First-principles data

Compound	Space group	Case	Method	Remark	Result
Al3Sc	Pm-3m	Sb on Sc's site	r2SCAN + defect scattering theory	not checked against measurements	residual resistivity in the dilute limit 10.9 μΩ cm per at.%
hexagonal WC (tungsten carbide)	P-6m2, no. 187	free-standing 2.98 nm thick (0001) film, thickness 21 atomic layers, two W-terminated surfaces, T = 300 K, I ∥ [11-20]	r²SCAN	not checked against measurements	ballistic conductance per width 11.7 G₀/nm; ballistic conductance per cross-sectional area 0.305 ×10¹⁵ S/m²; ratio to the bulk's ballistic conductance per area 1.15; ratio to the bulk's conductivity (at the same constant relaxation time) 1.10
amorphous InGaZnO4 of low density (4.75 g/cm³)	-	O atom (neighbours Ga at 1.84 Å (which has 4 O), Ga at 1.88 Å (3 O), In at 2.16 Å (5 O); 2.53 Å from the defect) at an O vacancy holding one H (charge 0; as H on metal; the missing O was bonded to 2 In and 1 Ga; nearest metals Ga at 1.8 Å, In at 2.2 Å, In at 2.4 Å, Ga at 3.3 Å and Zn at 3.3 Å)	r²SCAN	not checked against measurements; a learned potential made the glass; it may ionize in a larger cell; this form is never the stable one in HSE06	isotropic ¹⁷O hyperfine coupling -181 MHz; principal ¹⁷O hyperfine value (smallest in size) -171 MHz; principal ¹⁷O hyperfine value (middle in size) -173 MHz; principal ¹⁷O hyperfine value (largest in size) -200 MHz
aqueous Y-O scission with H2O2 as the etching species (no O-O cleavage, Y(OH)F(H2O)-OY(OH)2(H2O) cluster for Y2O3)	-	3 additional explicit H₂O, etchant at 1 mol L⁻¹, path starting with binding of the new group at the metal center	r2SCAN-D4/SMD//B3LYP-D4	this method missed its lab check; the change with temperature is unreliable; the metal has fewer neighbors than in many solids, so may react far more easily than its film; the metal may hold too few waters; ωB97M-V's barriers on metals are below measured ones; forms with a further bridge, which can be much lower, were left out	log10 of the Eyring rate per bond in s⁻¹ (80 °C, 1 mol/L of etchant) 7.9